compound; system; functional; remark; mean on-site electrostatic potential of the top layer with respect to that of the bottom layer [mV]
two-quintuple-layer α-In₂Se₃ slab with stacking sequence AcBbA-BcCaB and both tetrahedral sides adjoining the van der Waals gap; at +4% biaxial strain, sites lettered from the bottom, anions in capitals; HSE06 on r2SCAN+rVV10 geometries; not checked against measurements; 31.6